SCAN gives IrRhSn4 [P4/mmm] a volume per atom of 21 Å^3/atom. LAK gives MnNi6Ga [P4/mmm] (-0.8% uniaxial strain along [001]) (remark: doubtful) a volume per atom of 12 Å^3/atom. LDA predicts that NbZrSTe3 [P3m1] has a volume per atom of 24 Å^3/atom. r²SCAN predicts that In4Sn3 [R-3m] has a volume per atom of 29 Å^3/atom.